We ran r2SCAN on Sc₃Cu₂Ga₄ in C2/m, no. 12 and found that its spectral reflectance R(λ) at 450 nm is 43 %, its spectral reflectance R(λ) at 550 nm is 46 %, its spectral reflectance R(λ) at 633 nm is 54 % and its spectral reflectance R(λ) at 650 nm is 55 %.

When Sr2SnTe4 in Ama2 is calculated with r²SCAN+rVV10, the m*_h,b is 0.85 m₀, the a-axis hole effective mass is 0.90 m₀ and the hole eff. mass (c direction) is 2.6 m₀.

When PdTi₂S₄ in Fd3̄m, no. 227 is calculated with r2SCAN, the 4d orbital population per Pd atom (occupied states) is 9.1, the occupied Pd 4d band centre relative to E_F is -2.45 eV, the 3d orbital population per Ti atom (occupied states) is 2.6, the occupied Ti 3d band centre relative to E_F is -3.20 eV, the 3p orbital population per S atom (occupied states) is 4.6 and the occupied S 3p band centre relative to E_F is -4.04 eV.

When Ba₄Pt₅P₅ in Cmcm, no. 63 is calculated with r2SCAN, the total DOS at the Fermi energy calculated with SOC is 0.36 per eV per atom.

When Re₂O₄Cl₅ in P1, no. 1 is calculated with r²SCAN+rVV10, the net spin moment is 0.09 μB per atom.

We ran r2SCAN on Sc8GeAs3Se4 in R-3m and found that its interband imaginary permittivity ε″ at 3 eV is 8.5 and its interband imaginary permittivity ε″ at 5 eV is 9.2.

We ran r2SCAN on Ti5AuSb3 in P63/mcm and found that its incompressibility is 128 GPa.

When ordered LaPd₂In₀.₅Ga₁.₅ in P4̄m2, no. 115 is calculated with r2SCAN, the electric field gradient (EFG) V_zz at lanthanum nuclei is 4.18 ×10²¹ V/m², the EFG asymmetry parameter η at the La site is 0.09, the absolute value of eQV_zz/h at the lanthanum nucleus is 20.8 MHz, the La NQR frequency ν_NQR (highest line) is 4.46 MHz, the electric field gradient (EFG) V_zz at indium nuclei is -5.23 ×10²¹ V/m² and the EFG asymmetry parameter η at the In site is 0.00.

When IrSbBr₆ in C2, no. 5 is calculated with r²SCAN+rVV10, the energy above the convex hull is 41 meV atom⁻¹, the cohesive energy of the solid is 2.89 eV/atom, the density is 5.46 g/cm^3 and the formation energy per atom including spin-orbit coupling is -0.479 eV/atom.

When K2Ca3Cl8 in C2/m is calculated with r²SCAN+rVV10, the effective mass of electrons is 0.56 m₀.

When Nb₃CS₃ in P2₁/m, no. 11 is calculated with r2SCAN, the G is 71.7 GPa, the elastic modulus (E) is 175 GPa, the Poisson's ratio is 0.22, the density is 5.61 g/cm^3, the inverse volume compressibility is 104 GPa and the universal anisotropy index (5G_V/G_R + K_V/K_R − 6) is 0.19.

When Ba₃Mg₄In₂ in C2/m, no. 12 is calculated with r2SCAN, the wavelength of the reflectance dip is 520 nm and the reflectivity at the dip wavelength is 47 %.